La3Mg4Ir4 (Immm), 193Ir Mössbauer spectrum; DFT-r2SCAN; average isomer shift relative to Ir metal: 1.95 mm/s
orthorhombic NiIr₅ (Cmmm, no. 65), 193Ir Mössbauer effect; DFT-r2SCAN; average isomer shift relative to Ir metal: 0.23 mm/s
hexagonal GdIrIn (P-62m, no. 189), 193Ir Mössbauer effect; DFT-r2SCAN; average isomer shift relative to Ir metal: 1.11 mm/s
MnIr5 (Amm2), 193Ir Mössbauer spectrum; DFT-r2SCAN; average isomer shift relative to Ir metal: 0.17 mm/s
tetragonal SrIr₂Si₂ (P4/nmm, no. 129), 193Ir Mössbauer effect; DFT-r2SCAN; average isomer shift relative to Ir metal: 0.69 mm/s
SmIr2Si2 (P4/nmm), 193Ir Mössbauer spectrum; DFT-r2SCAN; average isomer shift relative to Ir metal: 0.67 mm/s
monoclinic GeIr₂Se₅ (P2/m, no. 10), 193Ir Mössbauer effect; r2SCAN+rVV10; average isomer shift relative to Ir metal: -0.55 mm/s
tetragonal Zr₂FeIr₂CuAl₂ (P-4m2, no. 115), 193Ir Mössbauer effect; DFT-r2SCAN; average isomer shift relative to Ir metal: 1.19 mm/s
orthorhombic W₅CrIr₆ (Immm, no. 71), 193Ir Mössbauer effect; DFT-r2SCAN; average isomer shift relative to Ir metal: 0.84 mm/s
Y2Ir5Zn5 (Pmmm), 193Ir Mössbauer spectrum; DFT-r2SCAN; average isomer shift relative to Ir metal: 0.21 mm/s
tetragonal La₈RuIr₅ (I-4, no. 82), 193Ir Mössbauer effect; DFT-r2SCAN; average isomer shift relative to Ir metal: 2.92 mm/s
tetragonal SmIr₂Ge₂ (P4/nmm, no. 129), 193Ir Mössbauer effect; DFT-r2SCAN; average isomer shift relative to Ir metal: 0.13 mm/s